Task: estimate the HSE06 result for the Au–N complex (Au_Si–N_Si) in diamond cubic Si (Fd-3m) (charge -1, spin 1/2, about Cs symmetry, nucleus: Si with 3 Si at 2.31 to 2.34 Å and 1 Au at 2.36 Å, 2.36 Å from the atom with the most spin).
Answer: spin density integrated over the atom's Voronoi cell 0.009 electrons, s-projected spin magnetization within the atom's PAW sphere -0.003 electrons, integrated p spin density inside the atomic PAW sphere -0.005 electrons and integrated d spin density inside the atomic PAW sphere 0.005 electrons

Q: What does HSE06 give for the P–vacancy complex (P_Si–Vac_C) in 4H-SiC (P6_3mc) (4H polytype, charge +2, spin 1/2, on the quasi-cubic site of C and the quasi-cubic site of Si, about C3v symmetry, nucleus: Si with 4 C at 1.87 to 1.88 Å, 5.16 Å from the atom with the most spin)?
A: The spin density integrated over the atom's Voronoi cell is 0.005 electrons and the s-projected spin magnetization within the atom's PAW sphere is 0.004 electrons.